{"compound": "cyclo[CCHCHCHCHCH]* on Rh(111)", "method": "optB88-vdW//rev-vdW-DF2", "remark": "the same calculation in rev-vdW-DF2 missed its lab check", "reaction energy of formation from gaseous CH4 and gaseous H2 [eV]": 5.25}
{"compound": "cyclo[C(CH2CH3)(O)CHCHCHCHCH]* on Mo(321)", "method": "optB88-vdW//rev-vdW-DF2", "remark": "the same calculation in rev-vdW-DF2 missed its lab check", "E_f [CH4(g)/H2O(g)/H2(g) reference] [eV]": 4.62}
{"compound": "self-trapped holes (a peroxide at charge +2) in amorphous In-Ga-Zn oxide (In:Ga:Zn = 2:1:3)", "system": "on atoms within a few Å of an O site at the top of the valence band, originally bonded to Zn at 1.89 Å, Zn at 1.92 Å, Zn at 1.96 Å, In at 2.11 Å, Fermi level at the conduction band minimum, against the perfect film", "method": "DFT-HSE06", "remark": "a learned potential made the glass; not checked against measurements, and a related check on crystals missed; one site in one model", "formation energy in charge state +2 [eV]": 2.44}
{"compound": "adsorbed H atom on I-precovered Ir(111), I precoverage 6.8 × 10¹⁴ cm⁻²", "system": "periodic surface cell of 1.03 square nanometres", "method": "RPBE//rev-vdW-DF2", "remark": "the same calculation in rev-vdW-DF2 missed its lab check on clean surfaces", "formation energy relative to H2(g) [eV]": 0.15, "ΔE_ads relative to the clean surface (positive = weaker adsorption) [eV]": 0.52}